Computed values

amorphous MoO3 with 4.1 OH per nm² (a model of molybdenum's native oxide), MoCl5 adsorbed on a full inhibitor layer of bis(dimethylamino)dimethylsilane (bound by SiMe2(NMe2)2 + H* → SiC4H12N* + C2H7N; 2.0 per nm²), less one molecule per cell,, 1.46 nm² cell by transition-state theory on rev-vdW-DF2//r2SCAN+rVV10 (remark: not checked against measurements; it binds more strongly between the inhibitors; one patch of a glass that a learned potential made; rates may be too high at low temperature; with estimated vibrations) => molecular desorption activation energy from the local Arrhenius slope at 400 °C 1.18 eV, common logarithm of k_des in s⁻¹ for the molecularly adsorbed species leaving intact at 250 °C 6.0, common logarithm of k_des in s⁻¹ for the molecularly adsorbed species leaving intact at 400 °C 8.5, common logarithm of k_des in s⁻¹ for the molecularly adsorbed species leaving intact at 550 °C 10.1
chlorinated monoclinic HfO2(-111), with 2.3 terminal Cl and 6.9 bridging Cl per nm², tetrakis(tert-butoxo)hafnium adsorbed, 1.31 nm² cell by transition-state theory on HSE06-D3(BJ)//r2SCAN+rVV10 (remark: not checked against measurements; includes the strain of a crowded layer) => molecular desorption activation energy from the local Arrhenius slope at 250 °C 1.10 eV, common logarithm of k_des in s⁻¹ for the molecularly adsorbed species leaving intact at 150 °C 6.1, common logarithm of k_des in s⁻¹ for the molecularly adsorbed species leaving intact at 250 °C 8.6, common logarithm of k_des in s⁻¹ for the molecularly adsorbed species leaving intact at 350 °C 10.3, common logarithm of k_des in s⁻¹ for the molecularly adsorbed species leaving intact at 450 °C 11.5
Ru(0001) (clean surface), tetrakis(dimethylamido)hafnium adsorbed on a full inhibitor layer of 1,3-diisopropylimidazol-2-ylidene (bound by IiPr → C9H15N2* + ½ H2; 1.9 per nm²), in-plane cell area 1.57 nm² by transition-state theory on optB88-vdW//r2SCAN+rVV10 (remark: not checked against measurements; with estimated vibrations) => molecular desorption activation energy from the local Arrhenius slope at 250 °C 0.84 eV, common logarithm of k_des in s⁻¹ for the molecularly adsorbed species leaving intact at 150 °C 9.1, common logarithm of k_des in s⁻¹ for the molecularly adsorbed species leaving intact at 250 °C 11.0, common logarithm of k_des in s⁻¹ for the molecularly adsorbed species leaving intact at 350 °C 12.3
Cu(111) (clean surface), bis(1-dimethylamino-2-propoxo)copper adsorbed, in-plane cell area 1.48 nm² by transition-state theory on rev-vdW-DF2//r2SCAN+rVV10 (remark: this method missed its lab check on desorption; a lower, reacted state exists) => molecular desorption activation energy from the local Arrhenius slope at 250 °C 2.17 eV, common logarithm of k_des in s⁻¹ for the molecularly adsorbed species leaving intact at 150 °C -7.4, common logarithm of k_des in s⁻¹ for the molecularly adsorbed species leaving intact at 250 °C -2.4, common logarithm of k_des in s⁻¹ for the molecularly adsorbed species leaving intact at 350 °C 0.9, common logarithm of k_des in s⁻¹ for the molecularly adsorbed species leaving intact at 450 °C 3.3
disordered RuO2 layer on Ru(0001), with 3.8 OH per nm² (a model of ruthenium's native oxide), carrying the product of O-H* + Mo(NMe2)4 → O-Mo(NMe2)3* + HNMe2, H2 adsorbed, in-plane cell area 1.57 nm² by transition-state theory on rev-vdW-DF2//r2SCAN+rVV10 (remark: not checked against measurements; its electronic state is in doubt; one patch of a glass that a learned potential made; the precursor's own reaction is doubtful) => molecular desorption activation energy from the local Arrhenius slope at 250 °C 0.14 eV, common logarithm of k_des in s⁻¹ for the molecularly adsorbed species leaving intact at 150 °C 10.8, common logarithm of k_des in s⁻¹ for the molecularly adsorbed species leaving intact at 250 °C 11.2, common logarithm of k_des in s⁻¹ for the molecularly adsorbed species leaving intact at 350 °C 11.4, common logarithm of k_des in s⁻¹ for the molecularly adsorbed species leaving intact at 450 °C 11.5
W(110) (clean surface), (tert-butyl)(dimethylamino)dimethylsilane adsorbed, in-plane cell area 1.13 nm² by transition-state theory on r2SCAN+rVV10 => molecular desorption activation energy from the local Arrhenius slope at 250 °C 1.21 eV, log10(ν_des / s⁻¹) for desorption of the intact molecule at 250 °C 20.0, common logarithm of k_des in s⁻¹ for the molecularly adsorbed species leaving intact at 150 °C 5.6, common logarithm of k_des in s⁻¹ for the molecularly adsorbed species leaving intact at 250 °C 8.3, common logarithm of k_des in s⁻¹ for the molecularly adsorbed species leaving intact at 350 °C 10.2, common logarithm of k_des in s⁻¹ for the molecularly adsorbed species leaving intact at 450 °C 11.5
amorphous SiO2 with 4.1 OH/nm², MoCl5 adsorbed on a full inhibitor layer of (dimethylamino)dimethyl(octyl)silane (bound by SiMe2(nOct)(NMe2) + H* → SiC10H23* + C2H7N; 2.8 per nm²), less one molecule per cell,, in-plane cell area 1.45 nm² by transition-state theory on optB88-vdW//r2SCAN+rVV10 (remark: not checked against measurements; a better pose may have been missed; one patch of a glass that a learned potential made; the reference layer relaxed to a lower form; the slab has a lower form; with estimated vibrations) => molecular desorption activation energy from the local Arrhenius slope at 400 °C 0.75 eV, common logarithm of k_des in s⁻¹ for the molecularly adsorbed species leaving intact at 250 °C 9.3, common logarithm of k_des in s⁻¹ for the molecularly adsorbed species leaving intact at 400 °C 11.0, common logarithm of k_des in s⁻¹ for the molecularly adsorbed species leaving intact at 550 °C 12.0
β-Si3N4(0001) with 6.0 OH and 6.0 NH per nm², carrying the product of O-H* + Ru(EtCp)(dmpd) → O-Ru(EtCp)* + Hdmpd, H2 adsorbed, in-plane cell area 1.50 nm² by transition-state theory on HSE06-D3(BJ)//r2SCAN+rVV10 (remark: not checked against measurements; includes a rearrangement of the surface; the reference surface relaxed to a lower form; the slab has a lower form) => molecular desorption activation energy from the local Arrhenius slope at 250 °C 0.51 eV, common logarithm of k_des in s⁻¹ for the molecularly adsorbed species leaving intact at 150 °C 9.2, common logarithm of k_des in s⁻¹ for the molecularly adsorbed species leaving intact at 250 °C 10.4, common logarithm of k_des in s⁻¹ for the molecularly adsorbed species leaving intact at 350 °C 11.2, common logarithm of k_des in s⁻¹ for the molecularly adsorbed species leaving intact at 450 °C 11.7
bare Mo(110), MoO2Cl2 adsorbed on a full inhibitor layer of (dimethylamino)dimethyl(3,3,3-trifluoropropyl)silane (bound by SiMe2(C2H4CF3)(NMe2) → SiC7H15NF3* + ½ H2; 2.0 per nm²), less one molecule per cell,, 1.54 nm² cell by transition-state theory on r2SCAN+rVV10 (remark: not checked against measurements; with estimated vibrations) => molecular desorption activation energy from the local Arrhenius slope at 400 °C 5.46 eV, log10(ν_des / s⁻¹) for desorption of the intact molecule at 400 °C 18.2, common logarithm of k_des in s⁻¹ for the molecularly adsorbed species leaving intact at 250 °C -34.5, common logarithm of k_des in s⁻¹ for the molecularly adsorbed species leaving intact at 400 °C -22.7, common logarithm of k_des in s⁻¹ for the molecularly adsorbed species leaving intact at 550 °C -15.3
TiN(111) capped by 1 ML O in the next-layer N positions, with one in three O bearing H, Mo(C6H6)2 adsorbed, in-plane cell area 0.93 nm² by transition-state theory on rev-vdW-DF2//r2SCAN+rVV10 (remark: not checked against measurements; a structure isn't fully relaxed) => molecular desorption activation energy from the local Arrhenius slope at 250 °C 0.76 eV, common logarithm of k_des in s⁻¹ for the molecularly adsorbed species leaving intact at 150 °C 7.5, common logarithm of k_des in s⁻¹ for the molecularly adsorbed species leaving intact at 250 °C 9.2, common logarithm of k_des in s⁻¹ for the molecularly adsorbed species leaving intact at 350 °C 10.4, common logarithm of k_des in s⁻¹ for the molecularly adsorbed species leaving intact at 450 °C 11.2
amorphous Al2O3 with 7.2 OH/nm², MoCl5 adsorbed on a full inhibitor layer of trimethoxy(phenyl)silane (bound by SiPh(OMe)3 + H* → SiC8H11O2* + CH4O; 1.8 per nm²), less one molecule per cell,, in-plane cell area 1.11 nm² by transition-state theory on HSE06-D3(BJ)//r2SCAN+rVV10 (remark: not checked against measurements; one patch of a glass that a learned potential made; the slab has a lower form; with estimated vibrations) => molecular desorption activation energy from the local Arrhenius slope at 400 °C 1.78 eV, common logarithm of k_des in s⁻¹ for the molecularly adsorbed species leaving intact at 250 °C 1.0, common logarithm of k_des in s⁻¹ for the molecularly adsorbed species leaving intact at 400 °C 4.9, common logarithm of k_des in s⁻¹ for the molecularly adsorbed species leaving intact at 550 °C 7.3
wurtzite CoO(0001) with 5.7 bridging OH per nm² (a model of native cobalt oxide), tricarbonyl(trimethylenemethane)ruthenium adsorbed on a full inhibitor layer of butylphosphonic acid (bound by BuPO3H2 → PC4H10O3* + H*; 2.8 per nm²), in-plane cell area 1.40 nm² by transition-state theory on HSE06-D3(BJ)//r2SCAN+rVV10 (remark: not checked against measurements; with estimated vibrations) => molecular desorption activation energy from the local Arrhenius slope at 250 °C 0.51 eV, common logarithm of k_des in s⁻¹ for the molecularly adsorbed species leaving intact at 150 °C 11.5, common logarithm of k_des in s⁻¹ for the molecularly adsorbed species leaving intact at 250 °C 12.6
amorphous WO3 with 4.1 OH per nm² (a model of tungsten's native oxide), bis(ethylbenzene)molybdenum adsorbed, 1.46 nm² cell by transition-state theory on HSE06-D3(BJ)//r2SCAN+rVV10 (remark: not checked against measurements; an electron probably moves on adsorption; its electronic state is in doubt; one patch of a glass that a learned potential made; the adsorbed molecule is an ion) => molecular desorption activation energy from the local Arrhenius slope at 250 °C 1.37 eV, common logarithm of k_des in s⁻¹ for the molecularly adsorbed species leaving intact at 150 °C 1.9, common logarithm of k_des in s⁻¹ for the molecularly adsorbed species leaving intact at 250 °C 5.0, common logarithm of k_des in s⁻¹ for the molecularly adsorbed species leaving intact at 350 °C 7.2, common logarithm of k_des in s⁻¹ for the molecularly adsorbed species leaving intact at 450 °C 8.7